PET-MAD-S 1.6 (machine-learned potential) run on B1 Ga1 In1 Sb3 (space group Imm2) (remark: without LO-TO splitting) finished: highest-frequency Γ mode without LO–TO splitting = 497 1/cm
v2-sregTM run on Ni3 Rh1 (space group P6_3/mmc), (0001) surface, 8.2 Å thick film finished: magnetization M = 0.8 μB/atom
PBEsol+SOC run on Cl4 Cu1 Li3 (space group R3m) finished: computed widest DOS gap near the Fermi level EF = 1.688 eV, computed electronic gap between occupied and empty levels = 1.688 eV
MS2 run on Al8 Ni7 Si1 (space group Fd-3m), distant dopant pair finished: electronic density of states near the Fermi level (within about 0.4 eV) = 0.331 states/eV per atom
PBEsol run on As1 Bi2 Hf4 Sb1 (space group P-3m1), substitutional Ga impurity at the As site, substituted fraction x = 1/4 finished: electronic density of states near the Fermi level (within about 0.4 eV) = 0.392 states/eV per atom
r2SCAN-L run on Mo1 Pd1 Rh7 (space group Imm2) finished: electronic density of states near the Fermi level (within about 0.4 eV) = 1.024 states/eV per atom
PBEsol run on C4 Si1 Ta1 Zr2 (space group P3m1), (11-20) surface, 6.8 Å thick film (remark: doubtful: the gap is so narrow that the bands may be crossed or inverted) finished: computed band gap = 0.1 eV
r2SCAN run on TaVMoC2 (space group R3m), (11-20) surface, 4.5 Å film finished: workfunction = 3.8 eV